Simulation summary

t-Te (ε = +2% along [112̄0], all other strain components zero) was studied in PBE+D3(BJ), where its lowest optical phonon at the zone centre (negative if imaginary) equals 79.87 cm⁻¹.